* NiMoP8 (space group P-31c): the RPA on a reaction (on r2SCAN's orbitals, with some energies from r2SCAN) (remark: from its rivals) mean voltage with Li down to 0.05 V by the RPA 0.95 V
* AlGaTe3 (space group Cc): r2SCAN+rVV10 formation energy -0.5 eV per atom
* W2SrO6 (space group C2/m): DFT-HSE06 theoretical band gap 2.6 eV
* Ru5Zr2Si3(111) surface (space group Cmc2_1): DFT-r2SCAN surface energy 2.4 J/m²
* GaZnMn2 (space group P4/mmm): DFT-r2SCAN volume 14 Å³ per atom
* rock salt manganese monoxide (space group Fm-3m): derived from the RPA on the spins' coupling (on r2SCAN+U's orbitals) absolute difference in energy between parallel spins and the best other order by the RPA 69 meV per magnetic atom
* In2PtCa (space group Cmcm): DFT-r2SCAN formation energy -0.8 eV per atom
* CoFeB(211) surface (space group Ima2): DFT-r2SCAN surface energy 2.7 J/m²